DFT results

formula	symmetry	system	expt.	theory	remark	result
orthorhombic Cs2Li2O4Rh	Immm, #71	-	-	r2SCAN meta-GGA	-	a 3.515 Å; b-axis lattice constant 6.241 Å; cell length c 13.30 Å; density 5.084 g/cm3; ⟨dNN⟩ 2.165 Å; shortest Cs nearest-neighbour distance 3.123 Å
hexagonal BaBiLi	P63/mmc, #194	+3.6% shear strain between [0001] and [1-100]	-	HSE06 hybrid DFT	-	⟨dNN⟩ 3.131 Å; shortest Li nearest-neighbour distance 2.881 Å; longest Li–neighbour distance in the first coordination sphere 2.885 Å
Cs2N3I	P4/mbm	-	-	r2SCAN meta-GGA	-	mean atomic volume 30.6 Å3/atom
In3S4	Cmmm	-3% uniaxial strain along [010]	-	BEEF-vdW	-	calculated band gap Eg 0.00 eV
triclinic C16H2Br2F10N4	P-1, #2	at 6 GPa	-	rVV10	-	electron effective mass 2.97 m₀
tetragonal CCrN2V2	I4/mmm, #139	-	-	DFT (PBEsol)	not the ground state	net spin moment 0.18 Bohr magnetons per atom
hexagonal SZn	P63mc, #186	at 2.5 GPa	SZn (phase not stated) at ambient pressure: electron mass = 0.28 m_e (300 K)	r2SCAN meta-GGA	-	electron effective mass 0.20 m₀
tetragonal Ni3Pt	I4/mmm, #139	spins alternating (100) planes	Ni0.75Pt0.25 (alloy): saturation moment per atom = 0.44 μB	DFT (PBEsol)	-	net spin moment 0.00 Bohr magnetons per atom
monoclinic H2INa	P21/m, #11	-	-	SCAN+rVV10	-	electron effective mass 0.54 m₀
hexagonal Hf3PtSb2Zr3	P-62m, #189	-	-	TPSS	-	average DOS within approximately ±0.2 eV of the Fermi level 0.611 states/eV per atom
orthorhombic B2Mn4TaTi	Amm2, #38	+2.4% uniaxial strain along [100]	-	CHGNet 0.3.0 (machine-learned potential)	doubtful: it relaxed to a cell whose proportions differ from the given one's by over 8%	mean atomic volume 10.9 Å3/atom
orthorhombic CuNbPd6	Cmmm, #65	P4/mmm order	-	PET-OMat-S (machine-learned potential)	-	mean atomic volume 15.1 Å3/atom
monoclinic Ge3Zn2	C2/m, #12	-	-	PET-OMat-S (machine-learned potential)	-	min. optical phonon freq. at Γ (imag. as negative) 46.02 cm⁻¹
monoclinic C6F4I2	P21/c, #14	-	-	optB88-vdW	-	mh* (harmonic average over directions) 1.893 m₀
hexagonal Te2V	P63mc, #186	+2.25% biaxial strain in the (0001) plane	-	r2SCAN+rVV10	doubtful	total energy per atom referenced to zero strain 4.647 meV/atom; avg. in-plane stress (+ = tension) 1.448 GPa
tetragonal BNi2Rh4Ti2	I4/mmm, #139	+2% uniaxial strain along [110]	-	DFT (PBEsol)	-	average DOS within approximately ±0.2 eV of the Fermi level 0.652 states/eV per atom; total energy per atom referenced to zero strain 3.777 meV/atom; stress along the uniaxial loading direction (positive for tension) 4.851 GPa
orthorhombic O4Rb3Re	Imm2, #44	+2.4% uniaxial strain along [001]	-	DFT (PBEsol)	doubtful	k at 193 nm 0.671
LaCo2	Fd-3m	no spin	-	DFT (PBEsol)	-	energy difference ΔE relative to the calculation started from ferromagnetic (FM) order -0.21 meV per Co atom
Mo2TiSi2C5	P3m1	-	-	PET-OMat-S (machine-learned potential)	-	min. optical phonon freq. at Γ (imag. as negative) 51.63 cm⁻¹
orthorhombic BaCu3O4	Cmmm, #65	-	-	PBEsol+SOC	doubtful	net spin moment 0.07 Bohr magnetons per atom
cubic AlO6Pb2Ta	Fm-3m, #225	-	-	DFT (PBEsol)	-	electron effective mass 0.26 m₀
rhombohedral Pd6Ta7	R-3m, #166	-	-	r2SCAN meta-GGA	-	average DOS within approximately ±0.4 eV of the Fermi level 0.843 states/eV per atom; Voigt–Reuss–Hill shear modulus 99.84 GPa; aggregate Young's modulus Y (VRH) 261.5 GPa; elastic constant C11 392.2 GPa; elastic constant C12 153.1 GPa; elastic constant C13 145.5 GPa
EuOBr	P4/nmm	+2.4% uniaxial strain along [001]	-	rev-vdW-DF2	-	net spin moment 2.00 Bohr magnetons per atom
trigonal LaO6SbTa	P312, #149	-	-	DFT (PBEsol)	-	average DOS within approximately ±0.2 eV of the Fermi level 0.466 states/eV per atom